Simulation summary

Ba2Sr3Au4 (P21/c) by r²SCAN => ΔH_f -0.8 eV per atom
CaUO2(SeO3)2 (P-1) by r²SCAN => bulk modulus B 38 GPa